## Al2In4SbPAs4 (Cm, no. 8)
HSE results
density: 4.950 g/cm³
mean distance to the nearest neighbour: 2.516 Å
lattice constant a: 7.353 Å
lattice constant b: 12.71 Å
lattice constant c: 7.351 Å
β of the conventional cell: 109.5 °

## YInCl6 (C2/c, no. 15)
r²SCAN+D3(BJ) results
density: 3.071 g/cm³
mean distance to the nearest neighbour: 2.568 Å
lattice constant a: 12.08 Å
lattice constant b: 11.50 Å
lattice constant c: 6.588 Å
β of the conventional cell: 100.4 °

## Li2InGa4 (C2/m, no. 12)
GGA-PBEsol results
density: 5.402 g/cm³
mean distance to the nearest neighbour: 2.616 Å
lattice constant a: 9.708 Å
lattice constant b: 5.642 Å
lattice constant c: 5.444 Å
β of the conventional cell: 122.8 °

## Hf2TiCrN4 (Imma, no. 74), Imma order with 46% unlike pairs
r²SCAN results
density: 10.21 g/cm³
mean distance to the nearest neighbour: 2.164 Å
lattice constant a: 6.152 Å
lattice constant b: 6.200 Å
lattice constant c: 8.749 Å

## Zr2NbSn2Se10 (P3m1)
r²SCAN+rVV10 results
density: 5.710 g/cm³
mean distance to the nearest neighbour: 2.683 Å
lattice constant a: 3.752 Å
lattice constant c: 31.07 Å
mean distance from the Nb site to its 6 nearest neighbours: 2.655 Å

## FeSnAl (I4mm, no. 107)
GGA-PBEsol results
density: 7.310 g/cm³
mean distance to the nearest neighbour: 2.613 Å
lattice constant a: 3.288 Å
mean distance from the Sn site to its 14 nearest neighbours: 2.916 Å

## TiFe4Ir (F-43m, no. 216), -1.2% uniaxial strain along [001]
GGA-PBEsol results
density: 10.85 g/cm³
mean distance to the nearest neighbour: 2.441 Å
shortest distance from Ir to its first shell of neighbours: 2.705 Å
longest distance from Ir to its first shell of neighbours: 2.845 Å
mean transverse strain: 0.403 %

## Ti3GaC (Pm-3m, no. 221), +3% biaxial strain in the (001) plane
r²SCAN results
density: 5.007 g/cm³
mean distance to the nearest neighbour: 2.265 Å
shortest distance from Ti to its first shell of neighbours: 2.049 Å
longest distance from Ti to its first shell of neighbours: 2.135 Å
strain normal to the (001) plane: -1.166 %

## NCl (Fm-3m, no. 225)
rev-vdW-DF2 results
density: 3.293 g/cm³
mean distance to the nearest neighbour: 2.319 Å
lattice constant a: 4.638 Å
shortest distance from N to another atom: 2.319 Å

## CsRbCu2F6 (I422, no. 97), at 4 GPa
r²SCAN results
density: 5.482 g/cm³
change in volume: -9.091 %

## L10 AuAg (P4/mmm, no. 123)
GGA-PBEsol results
density: 14.97 g/cm³
mean distance from the Ag site to its 12 nearest neighbours: 2.881 Å

## BaPtTeSe6 (P312, no. 149)
r²SCAN results
density: 5.640 g/cm³
mean distance to the nearest neighbour: 2.600 Å
lattice constant a: 6.644 Å
lattice constant c: 7.192 Å
mean distance from the Se site to its 2 nearest neighbours: 2.571 Å